At the r2SCAN level, Hf2WZr2C5 [R-3m, #166] (at the lattice parameters of Zr2WTi2C5) shows a DOS near EF (about ±0.4 eV) of 0.192 states/eV per atom.
According to r2SCAN+D3(BJ), Hf4Se7Te [P3m1, #156] (at the lattice parameters of Pt4Se7Te) has a DOS near EF (about ±0.4 eV) of 0.171 states/eV per atom.
At the r2SCAN+rVV10 level, Mo3ZrS8 [Imm2, #44] (remark: doubtful: the average over energy may be far from the value at the Fermi level itself, and can even change the other way) shows a DOS near EF (about ±0.4 eV) of 0.265 states/eV per atom.
According to HSEsol, CuPt6Sb [I4/mmm, #139] has a DOS near EF (about ±0.4 eV) of 0.510 states/eV per atom.
At the rMS-RPBEl level, Al6N3P2As [Pmm2, #25] shows a DOS near EF (about ±0.4 eV) of 0.140 states/eV per atom.
At the LDA level, Zn3Hg2SnS6 [C2, #5] shows a DOS near EF (about ±0.4 eV) of 0.138 states/eV per atom.
According to PBEsol, Co6ZrSi6 [P6/mmm, #191] (under +2.25% shear between [1-100] and [0001]) has a DOS near EF (about ±0.4 eV) of 0.643 states/eV per atom, a strain energy per atom of 2.373 meV/atom and a shear stress of 2.877 GPa.
At the LDA level, Al4Ni5Ti3 [Pmm2, #25] shows a DOS near EF (about ±0.4 eV) of 0.796 states/eV per atom.
At the PBEsol level, ScNbRu [Pmmm] shows a DOS near EF (about ±0.4 eV) of 0.796 states/eV per atom.
According to r2SCAN+D3(BJ), Re2Mo2S7Se [P3m1, #156] (at a pressure of 2 GPa) has a DOS near EF (about ±0.4 eV) of 0.472 states/eV per atom.
At the r2SCAN+SOC level, In2Co [P6222, #180] (at a pressure of 7.5 GPa) shows a DOS near EF (about ±0.4 eV) of 0.785 states/eV per atom.
According to PBEsol, In6PBi2Sb3 [Cm, #8] (+3% axial strain along [001] at fixed cross-section) has a DOS near EF (about ±0.4 eV) of 0.113 states/eV per atom, a strain energy per atom of 6.132 meV/atom and a σ (uniaxial, tension positive) of 1.917 GPa.
According to OFR2, AISe (AgInSe2) [R3m, #160] has a DOS near EF (about ±0.4 eV) of 0.163 states/eV per atom.
According to r2SCAN+rVV10, Rh4V4As3P [Pm, #6] has a DOS near EF (about ±0.4 eV) of 0.554 states/eV per atom, a spin polarisation near the Fermi level of 30.45 % and a maximum site-projected spin moment of 1.265 Bohr magnetons.
According to PBEsol, B2Al4N3As3 [P3m1, #156] has a DOS near EF (about ±0.4 eV) of 0.187 states/eV per atom.
At the r2SCAN level, Pt6Co2FeMn [P21/m, #11] (remark: not the ground state) shows a DOS near EF (about ±0.4 eV) of 0.625 states/eV per atom, a spin polarisation near the Fermi level of -31.45 % and a maximum site-projected spin moment of 4.077 Bohr magnetons.